Calculated properties

GeS₂ [I4̄2d] was studied in DFT (r2SCAN), where its elastic shear modulus equals 16.1 GPa, its modulus of elasticity in tension equals 39.4 GPa, its ν equals 0.23, its density equals 3.12 g/cc, its bulk modulus under hydrostatic loading equals 22.2 GPa and its universal anisotropic index equals 2.9. Experimentally, GeS2 (amorphous) has a shear modulus of 6.06 GPa (glass, listed for glass transition range), a Young's modulus of 20 GPa and a bulk modulus of 13.5 GPa. Experimentally, GeS2 (phase not stated) has a density of 3.01 g/cm³.

Within DFT (r2SCAN), NdZnPO [R3̄m] is found to have a compression modulus of 104 GPa.

Within DFT (r2SCAN), Ca₃Ir₄Ga₇ [C2/m] is found to have a resistivity–mean free path product along the worst axis of 32.4 ×10⁻¹⁶ Ω m².

Within r²SCAN+rVV10, Sr₃LaTe₄ [Cmmm] is found to have a Te 5p-band center vs. E_F (occupied states) of -3.72 eV.

Within r²SCAN+U, Mg30ZnVO32 [P4/mmm] is found to have a spin splitting between the valence band edges of 2.86 eV and an opposite-spin conduction band edge above the CBM of 0.04 eV.

MgZnNiF₆ [P3̄1c] was studied in r²SCAN+U, where its largest sphere-integrated spin magnetisation equals 1.77 μ_B, its mean spin-splitting energy over the uppermost 1 eV of the occupied bands equals 0.014 eV, its mean spin-splitting energy over the first 1 eV of the unoccupied bands equals 0.004 eV and its energy change from the most favourable altermagnetic order to the most favourable competing order equals 0.3 meV per magnetic atom.

BaNi₄In₆ [I4̄2m] was studied in DFT (r2SCAN), where its unscreened intraband plasma energy equals 1.53 eV, its lowest of the three principal unscreened plasma energies equals 1.37 eV, its first (lowest) plasmon energy equals 11.69 eV, its percentage of solar radiation absorbed by an opaque slab equals 42 %, its luminous transmittance of a 10 nm thick film equals 17 % and its energy width ΔE of the hyperbolic window equals 0.00 eV.

La₂Cu₅Ga [Cmcm] was studied in DFT (r2SCAN), where its EFG tensor eigenvalue V_zz for Ga equals 1.20 ×10²¹ V/m², its η_Q(Ga) equals 0.68, its abs(C_Q) for Ga equals 4.95 MHz and its highest zero-field quadrupole resonance frequency of the Ga nuclei equals 2.66 MHz.